DFT results

Calculations on polar orthorhombic (Pca21) Hf0.5Zr0.5O2 with Y on 12.5% of the cation sites and compensating vacancies on 3.12% of the O sites (one Hf14Zr14Y4O62 quasi-random supercell as a single-domain (111) film, equibiaxial strain of -2%, Voigt axes set with 1 on the long axis and 3 on the polarization vector counted from the fluorite structure) with LDA (remark: not checked against measurements) yield a second-order elastic constant C44 of 73 GPa, a second-order elastic constant C55 of 74 GPa and a second-order elastic constant C66 of 103 GPa.